{"formula": "bare Mo(110)", "case": "band of the up-and-down vibration of H bonded to three Mo (mixed with the in-plane vibration of H bonded to three Mo; one mode per cell) at the reacting site before the step Me* + H* → CH4 (earlier: CH4 dissociates at a bond to H), 1.1 nm² cell", "xc": "rev-vdW-DF2", "remark": "such values missed their lab check in r2SCAN+rVV10", "harmonic frequency [cm^-1]": 1126}
{"formula": "2H-tungsten diselenide", "case": "P_Se-Ta_W complex, 2H polytype, at the measured lattice, charge 0, Cs symmetry, local vibrational mode: the 2nd highest of 3", "xc": "RPBE", "harmonic vibrational frequency [cm^-1]": 351}
{"formula": "4H-silicon carbide", "sg": "P6_3mc", "case": "Mg_Si-Ti_Si complex, 4H polytype, charge 0, C1 symmetry, local vibrational mode: the 3rd highest of 4, mostly of atoms other than the defect's Mg, in a phonon gap", "xc": "HSE06 at r2SCAN's lattice", "remark": "its lab check passed, but had no case like this; the ground state's spin is unsure", "harmonic vibrational frequency [cm^-1]": 648}
{"formula": "α-alumina", "sg": "R-3c", "case": "Si_Al-O_i complex, charge -1, C1 symmetry, local vibrational mode: the 2nd highest of 2, mostly of atoms other than the defect's Si and O", "xc": "HSE06 at r2SCAN's lattice", "remark": "its lab check passed, but had no case like this", "harmonic vibrational frequency (80-site supercell, single k-point) [cm^-1]": 966}